Calculations on Au on Ga's site in β-Ga2O3 in C2/m (on the Ga site with 6 O neighbours at a mean 2.00 Å, net spin 1 μB at charge +1 and 0 μB at charge 0) with HISS (remark: the host also self-traps holes; such values missed their lab check) yield a photoluminescence linewidth at 0 K for recombination of a valence-band hole with the defect in charge state 0 of 0.52 eV. With DD-r2SCAN, we obtain for a Sb atom occupying a La lattice site in hexagonal lanthanum(III) oxide in P-3m1 (total magnetic moment 0 μB for q = +2 and 1 μB for q = +1, metastable configuration at q = +2) (remark: one charge is never the lowest (negative U); the host also self-traps holes; such values missed their lab check) a photoluminescence linewidth at 0 K for recombination of a valence-band hole with the defect in charge state +1 of 0.45 eV. Calculations on a C atom occupying a Si lattice site complexed with a F atom occupying an O lattice site in α-quartz silicon dioxide in P3221 (total magnetic moment 1 μB for q = 0 and 0 μB for q = -1, metastable configuration at q = -1) with DD-r2SCAN (remark: it has rearranged away from the named sites; such values missed their lab check) yield a photoluminescence linewidth at 0 K for recombination of a valence-band hole with the defect in charge state -1 of 0.85 eV. With DFT-HSE06, we obtain for the nitrogen-vacancy (NV) center in cubic diamond (carbon) (total spin moment of 0 μB in the +1 charge state and 1 μB in the 0 charge state) (remark: may be a broken-symmetry spin state; such values missed their lab check) a free-to-bound emission linewidth at 0 K (electron capture in charge state +1) of 0.24 eV and a photoluminescence linewidth at 0 K for recombination of a valence-band hole with the defect in charge state 0 of 0.23 eV. Calculations on Si on the C site complexed with a C vacancy defect in 4H-carborundum (kk configuration on C sites, total magnetic moment 0 μ_B for q = +2 and 1 μ_B for q = +1) with DFT-r2SCAN (remark: such values missed their lab check) yield a free-to-bound emission linewidth at 0 K (electron capture in charge state +2) of 0.36 eV. Calculations on In at a substitutional site complexed with a C interstitial defect in elemental silicon (total spin moment of 1 μB in the 0 charge state and 0 μB in the -1 charge state) with DFT-r2SCAN (remark: such values missed their lab check) yield a free-to-bound emission linewidth at 0 K (electron capture in charge state 0) of 0.11 eV and a photoluminescence linewidth at 0 K for recombination of a valence-band hole with the defect in charge state -1 of 0.11 eV. Calculations on a Sb atom occupying a Ga lattice site in gallium(III) arsenide (total spin moment of 1 μB in the +1 charge state and 0 μB in the 0 charge state) with DFT-r2SCAN (remark: such values missed their lab check) yield a photoluminescence linewidth at 0 K for recombination of a valence-band hole with the defect in charge state 0 of 0.10 eV. Calculations on Re on In's site in zinc-blende InP in F-43m (net spin 2 μB at charge +2 and 1 μB at charge +1) with DFT-r2SCAN (remark: such values missed their lab check) yield a free-to-bound emission linewidth at 0 K (electron capture in charge state +2) of 0.11 eV. Calculations on P on Al's site in wurtzite AlN in P63mc (net spin 1 μB at charge +1 and 0 μB at charge 0, in a metastable form at charge +1) with DFT-r2SCAN (remark: one charge is never the lowest (negative U); such values missed their lab check) yield a photoluminescence linewidth at 0 K for recombination of a valence-band hole with the defect in charge state 0 of 0.56 eV. Calculations on Cu on Al's site in rhombohedral LaAlO3 in R-3c (net spin 2 μB at charge 0 and 1 μB at charge -1) with DFT-r2SCAN (remark: such values missed their lab check) yield a free-to-bound emission linewidth at 0 K (electron capture in charge state 0) of 0.52 eV and a photoluminescence linewidth at 0 K for recombination of a valence-band hole with the defect in charge state -1 of 0.48 eV. With DD-r2SCAN, we obtain for an indium–oxygen divacancy in cubic indium sesquioxide (6-coordinate In site, mean In–O bond length 2.19 Å, spin-only moments 1 μB (charge 0) and 0 μB (charge -1)) (remark: one charge is never the lowest (negative U); the host also self-traps holes; such values missed their lab check) a photoluminescence linewidth at 0 K for recombination of a valence-band hole with the defect in charge state -1 of 0.45 eV. Calculations on P on O's site in wurtzite ZnO in P63mc (net spin 1 μB at charge 0 and 0 μB at charge -1) with DFT-HSE06 (remark: such values missed their lab check) yield a photoluminescence linewidth at 0 K for recombination of a valence-band hole with the defect in charge state -1 of 0.36 eV.